First-principles data

Formula & Case & Method & Remark & Segregation energy relative to the equivalent site in bulk MoSi2 (negative if bound), most stable site [eV] \\
\hline
ruthenium replacing silicon at a (112)[1-10] symmetrical tilt boundary in C11b MoSi2 & solute coverage 1.22 atoms/nm² & GGA-PBEsol & not checked against measurements & -2.56 \\